PET-OMat-S (machine-learned potential) gives wurtzite ZnS (space group P63mc) (-0.8% biaxial strain in the (0001) plane) a ΔE vs. the undeformed cell of 1.234 meV per atom and an average of the two in-plane principal stresses (tension taken as positive) of -1.217 GPa.

PET-OMat-S (machine-learned potential) gives MgZnO2 (space group R3m) (+0.75% uniaxial strain along [11-20]) a ΔE vs. the undeformed cell of 0.274 meV per atom and an axial stress under uniaxial loading (tensile positive) of 0.950 GPa.